With HSE06 ΔSCF on r2SCAN geometries, we obtain for an O atom (of a hydroxyl; neighbours In at 2.12 Å (which has 6 O), In at 2.22 Å (5 O); H at 0.974 Å; 0.97 Å from the defect) at interstitial H (charge -1; as a hydroxyl; nearest metals In at 2.4 Å, In at 2.5 Å, Zn at 2.6 Å, Zn at 2.8 Å and Ga at 3.1 Å) in reduced-density amorphous InGaZnO4 (ρ = 5.24 g cm⁻³) (remark: a learned potential made the glass; metals trap two of the electrons, and in HSE06 such forms are almost never as stable as charge +1; includes a lasting rearrangement of the glass; without the cell's charged background, about 0.2 eV higher per unit of positive charge) an O 1s binding energy relative to the average for oxygen in the defect-free film of 0.61 eV.